BaIn<sub>6</sub>Pt<sub>4</sub> (space group P-6m2), Pb<sub>In</sub> (12-fold site), site fraction 1/18 | r2SCAN+SOC (remark: doubtful: it includes the strain energy of another functional's geometry) | energy of substitution 0.65 eV
Au<sub>2</sub>RhSc (space group P4/mmm), W<sub>Sc</sub>, site fraction 1/8 | DFT (PBEsol) | energy of substitution 4.82 eV
Pd<sub>5</sub>Si<sub>2</sub>Y<sub>2</sub> (space group P4/mmm), Sn<sub>Si</sub>, site fraction 1/8 | DFT (PBEsol) | energy of substitution 1.29 eV
ScZr5N6 (space group C2/m), C substituting for N (site 1 of 2), 1 in 18 | GAM | energy of substitution 1.35 eV
CuSb<sub>3</sub>Ti<sub>2</sub> (space group P-4m2), Sn<sub>Sb</sub> (5-fold site), site fraction 1/12 | r2SCAN meta-GGA | energy of substitution 0.68 eV
Ca4LaY3Te8 (space group R-3m), Br substituting for Te (next to 3 Ca, 1 La and 2 Y), 1 in 16 | PET-OMat-S (machine-learned potential) | energy of substitution 0.56 eV
CaRh2Ge2 (space group I4/mmm), Zr substituting for Ca, 1 in 5 | PET-OMAD-S (machine-learned potential) | energy of substitution 0.77 eV
C15 NbCr2 (space group Fd-3m), V substituting for Cr, 1 in 16 | LAK (remark: doubtful: it includes the strain energy of another functional's geometry) | energy of substitution -0.89 eV
ordered Hf<sub>0.25</sub>Ti<sub>0.75</sub>Ge<sub>0.5</sub>Si<sub>1.5</sub> (space group C2), Sb<sub>Ge</sub> (10-fold site), site fraction 1/6 | SOGGA11 (remark: doubtful: it includes the strain energy of another functional's geometry) | energy of substitution 0.63 eV
BeHgGeSe4 (space group I-4), Sb substituting for Ge, 1 in 5 | PET-OMat-S (machine-learned potential) | energy of substitution 0.95 eV
AgBa<sub>2</sub>IrN (space group P4/mmm), P<sub>N</sub>, site fraction 1/6 | DFT-LDA (remark: doubtful: it includes the strain energy of another functional's geometry) | energy of substitution 1.35 eV
manganese aluminum (space group Pm-3m), Au<sub>Mn</sub>, site fraction 1/16 | r2SCAN-L (remark: doubtful: it includes the strain energy of another functional's geometry) | energy of substitution 0.16 eV
As<sub>4</sub>CaHfY<sub>2</sub> (space group P2/m), La<sub>Ca</sub>, site fraction 1/4 | PET-OMAD-S (machine-learned potential) | energy of substitution -0.33 eV
Ag<sub>5</sub>Al<sub>7</sub> (space group P2/m), Si<sub>Al</sub> (next to 7 Ag and 5 Al), site fraction 1/14 | r2SCAN meta-GGA | energy of substitution 0.75 eV
TiTaMoRu (space group F-43m), W substituting for Mo, 1 in 8 | r2SCAN+SOC | energy of substitution 0.46 eV
Nb2Sn3S6Se4 (space group P1), Ta substituting for Sn (next to 4 S and 2 Se), 1 in 6 | r2SCAN+D3(BJ) | energy of substitution -1.57 eV
Ag<sub>6</sub>MgY (space group C2/m), Lu<sub>Y</sub>, site fraction 1/4 | rev-vdW-DF2 (remark: doubtful: it includes the strain energy of another functional's geometry) | energy of substitution 0.11 eV
Sn4GeSi3 (space group Amm2), P substituting for Ge, 1 in 4 | PET-OMAD-S+D3(BJ) (machine-learned potential) | energy of substitution 0.02 eV
lautite (AsCuS), Pb<sub>As</sub>, site fraction 1/16 | r2SCAN meta-GGA | energy of substitution 0.09 eV
AsIn<sub>4</sub>N<sub>2</sub>Sb (space group Pmm2), S<sub>As</sub>, site fraction 1/4 | r2SCAN meta-GGA | energy of substitution -1.12 eV
6R-tantalum disulphide, Te<sub>S</sub> (site 1 of 4), site fraction 1/16 | PET-OMat-S (machine-learned potential) (remark: doubtful: it includes the strain energy of another functional's geometry) | energy of substitution 1.16 eV
Pd2Au2Al (space group I4/mmm), Sn substituting for Al, 1 in 5 | r2SCAN+D3(BJ) | energy of substitution 1.51 eV
BaAu4Bi (space group F-43m), Ag substituting for Au, 1 in 16 | r2SCAN meta-GGA | energy of substitution 0.09 eV
Hf2Zr3C2N3 (space group R3m), P substituting for C (next to 3 Hf and 3 Zr), 1 in 8 | r2SCAN meta-GGA | energy of substitution 1.31 eV
ordered Sc<sub>0.5</sub>Al<sub>0.5</sub>N (space group P3m1), In<sub>Al</sub> (site 1 of 2), site fraction 1/8 | DFT-LDA (remark: doubtful: it includes the strain energy of another functional's geometry) | energy of substitution 3.00 eV
cadmium silicon diphosphide chalcopyrite, Sb<sub>Si</sub>, site fraction 1/8 | DFT-LDA (remark: doubtful: it includes the strain energy of another functional's geometry) | energy of substitution 2.26 eV
ordered ZnSnAs<sub>1.5</sub>Sb<sub>0.5</sub> (space group C2), Au<sub>Zn</sub>, site fraction 1/8 | HSE06 hybrid DFT (remark: doubtful: it includes the strain energy of another functional's geometry) | energy of substitution 1.19 eV
AlGa<sub>3</sub>O<sub>8</sub>Si (space group Cm), Cl<sub>O</sub> (site 2 of 8), site fraction 1/16 | optB86b-vdW (remark: doubtful: it includes the strain energy of another functional's geometry) | energy of substitution 5.48 eV
AgMg<sub>5</sub>Rh (space group P4/mmm), Ni<sub>Rh</sub>, site fraction 1/4 | optB86b-vdW (remark: doubtful: it includes the strain energy of another functional's geometry) | energy of substitution 0.93 eV
BiHf<sub>2</sub>NaO<sub>6</sub> (space group R3), P<sub>O</sub> (2-fold site), site fraction 1/18 | r2SCAN+rVV10 (remark: doubtful: it includes the strain energy of another functional's geometry) | energy of substitution 6.43 eV
Al<sub>2</sub>O<sub>5</sub>Si (space group Pnnm), Pb<sub>Al</sub> (5-fold site), site fraction 1/8 | DFT-LDA (remark: doubtful: it includes the strain energy of another functional's geometry) | energy of substitution 8.36 eV
FeHf<sub>4</sub>Pt (space group P4/mcc), Al<sub>Fe</sub>, site fraction 1/4 | HSE06 hybrid DFT | energy of substitution -0.80 eV